- monoclinic Ba2SrNbO5(OH) [P2_1]: r2SCAN formation enthalpy -2.9 eV per atom